Calculated properties

Crystal; System; Method; Remark; Result
fcc Co(100) grown on α-B6O(01-12); -; r²SCAN+rVV10; -; "shortest film–substrate distance 1.98 angstrom; interface dipole -0.27 eV"
I-42d CuInS2(110) on F-43m ZnSe(110); -; r²SCAN+rVV10 with HSE06 band edges; -; VBO (CuInS2 − ZnSe) 0.36 eV
Tl(0001) coating on CuAl2-structured Ni2B(112); -; r²SCAN+rVV10; -; "interfacial work of separation 1.94 J m-2; work of adhesion W_ad (at most 2γ_metal) 0.94 J m-2; contact angle (CA) 0 deg; interfacial separation 1.82 angstrom"
ZrRu on AlGaN2(000-1); -; r²SCAN with HSE06 band edges; this method failed its lab check; "barrier height Φ_Bn 1.93 eV; barrier height Φ_Bp 2.26 eV"
a-HfO2 with a Ba3Bi metal gate; -; DFT-r2SCAN; "a learned potential made the glass; this method failed a lab check: effective work function on HfO₂"; metal gate effective work function 3.213 eV
Pd_Ni at the B-type NiSi2(111)/Si(111) interface; 1.95·10¹⁴ at./cm²; DFT-HSE06; "another sort of site lies lower; an idealized interface; the same calculation in r2SCAN failed its lab check"; "interface segregation energy with respect to a bulk-like site in NiSi2 -0.24 eV; change in n-type Schottky barrier height (doped − undoped) -0.04 eV"
cubic MgAg(100) grown on sulvanite-type Cu3TaTe4(100); -; r²SCAN+rVV10; this method failed a lab check: work of separation; interfacial work of separation 1.04 J m-2
I-4 Ti3Ge(110) on R-3c Al2O3(01-12); -; r²SCAN+rVV10 with HSE06 band edges; this method failed a lab check: a barrier's change between two metals on one substrate; "barrier height Φ_Bn 3.07 eV; barrier height Φ_Bp 5.12 eV"
orthorhombic GeSe(001)/orthorhombic LaGaO3(001) junction; -; r²SCAN+rVV10 with HSE06 band edges; -; "VBO (GeSe − LaGaO3) 2.85 eV; CBO (GeSe − LaGaO3) -1.32 eV"
hexagonal Ru(0001) grown on tetragonal CuGaS2(103); -; r²SCAN+rVV10; -; "shortest film–substrate distance 2.29 angstrom; interface dipole -0.22 eV"
hexagonal GaN(11-20)/tetragonal AlGaAs2(112) [zincblende (110)] junction; -; r²SCAN+rVV10 with HSE06 band edges; -; "VBO (GaN − AlGaAs2) -1.32 eV; CBO (GaN − AlGaAs2) 0.13 eV"
hexagonal MoTe2(0001) grown on monoclinic Y2GeO5(10-1); -; r²SCAN+rVV10; -; "interfacial work of separation 0.34 J m-2; shortest film–substrate distance 3.14 angstrom; interface dipole -0.42 eV"
interface of MgTe0.125Se0.875 with InAs, (110) orientation, at the in-plane lattice constant of InAs; -; HSE06 with spin–orbit coupling; this method failed a lab check: barrier for electrons; CBO (InAs − MgTe0.125Se0.875) -1.256 eV
cubic RuAl(110) grown on chalcopyrite AgInTe2(110); -; r²SCAN+rVV10; this method failed a lab check: work of separation; interfacial work of separation 1.78 J m-2
Nb(110) coating on rock salt-structured KCl(001); -; r²SCAN+rVV10; this method failed a lab check: a work of adhesion's change between two substrates; "interfacial work of separation 0.37 J m-2; work of adhesion W_ad (at most 2γ_metal) 0.37 J m-2; contact angle (CA) 148 deg"
NiAl(110) on LiYF4(112) (scheelite structure); -; r²SCAN+rVV10; -; interfacial separation 1.99 angstrom
Ti5Si3 on Ge(110); -; r²SCAN with HSE06 band edges; -; "barrier height Φ_Bn 0.63 eV; barrier height Φ_Bp 0.02 eV"
tetragonal CaO2(001) covered by CsCl-type YbPd(110); -; r²SCAN+rVV10 with HSE06 band edges; this method failed a lab check: a barrier's change between two metals on one substrate; "barrier height Φ_Bn 1.74 eV; barrier height Φ_Bp 3.37 eV"
cubic InSb(110) grown on cubic BeSe(110); -; r²SCAN+rVV10; -; "interfacial work of separation 0.19 J m-2; shortest film–substrate distance 3.49 angstrom; interface dipole -0.13 eV"
trigonal Co2AlSi2(0001) grown on tetragonal AgGaS2(101); -; r²SCAN+rVV10; -; "shortest film–substrate distance 2.22 angstrom; interface dipole 0.43 eV"
Cmcm ZrSi2(021) on C2/m Nb6C5(021); -; r²SCAN+rVV10; -; "interfacial work of separation 2.56 J m-2; shortest film–substrate distance 1.88 angstrom; contact potential 1.37 eV"
cubic InP(100)/cubic InAs(100) junction, coincidence cell 4; -; r²SCAN+rVV10 with dielectric-dependent hybrid r²SCAN band edges; -; VBO (InP − InAs) -0.41 eV
a-HfO2 with a crystalline Ag metal gate, interfacial oxygen 4.5 nm⁻²; -; DFT-r2SCAN; a learned potential made the glass; "vacuum work function of the separated metal slab 5.678 eV; work of adhesion W_ad for rigid separation 2.922 J m-2"
ScSi on Si(110), with interfacial Y; -; DFT-r2SCAN; -; interfacial energy 0.25 J m-2
cubic SrTiO3(100) covered by hexagonal PtSb(10-10); -; r²SCAN+rVV10 with HSE06 band edges; this method failed a lab check: a barrier's change between two metals on one substrate; "barrier height Φ_Bn 0.31 eV; barrier height Φ_Bp 3.02 eV"
CuAu(101) coating on fluorite-structured NiSi2(110); -; r²SCAN+rVV10; -; "interfacial work of separation 2.49 J m-2; work of adhesion W_ad (at most 2γ_metal) 2.49 J m-2; contact angle (CA) 39 deg; interfacial separation 2.01 angstrom"
P63/mmc Tb(10-10) on Fm-3m VN(100); -; r²SCAN+rVV10; -; "interfacial work of separation 2.75 J m-2; shortest film–substrate distance 2.24 angstrom; contact potential -0.39 eV"
cubic BP(100) covered by rhombohedral HgIn(11-20); -; r²SCAN+rVV10 with HSE06 band edges; this method failed a lab check: a barrier's change between two metals on one substrate; "barrier height Φ_Bn 1.18 eV; barrier height Φ_Bp 0.78 eV"
Al in place of Si at the interface of NiSi2(001) on Si(001); 1.69×10¹⁴ per cm²; DFT-r2SCAN; "the reference site may not be converged; an idealized interface; this method failed its lab check"; "dopant segregation energy (interface minus Si bulk) -1.68 eV; interface segregation energy with respect to a bulk-like site in NiSi2 0.21 eV; solute partitioning energy from silicon into NiSi2 -1.89 eV"
In0.0625Ga0.9375As/Hg0.4375Zn0.5625S0.875Se0.0625Te0.0625 on Ge(110); -; HSE06 with spin–orbit coupling; this method failed a lab check: barrier for electrons; CBO (Hg0.4375Zn0.5625S0.875Se0.0625Te0.0625 − In0.0625Ga0.9375As) -0.653 eV
Bi(0001) on HfO2(−111) (baddeleyite structure); -; r²SCAN+rVV10 with HSE06 band edges; -; barrier height Φ_Bn 2.03 eV
TiSi on O-terminated diamond(001); -; r²SCAN with HSE06 band edges; this method failed its lab check; "barrier height Φ_Bn 3.11 eV; barrier height Φ_Bp 2.19 eV"